First-principles data

Formula & Symmetry & Case & Method & Remark & Result \\
\hline
Rb$_2$VPAs & #71 & pressurized to 3 GPa & GGA-PBEsol & - & density of states at the Fermi level 0.396 states/eV per atom; spin polarisation near the Fermi level 31.36 %; largest spin moment on one atom 1.727 μB \\
NaScBi$_2$As$_2$ & #25 & - & GGA-PBEsol & doubtful & density of states at the Fermi level 0.418 states/eV per atom \\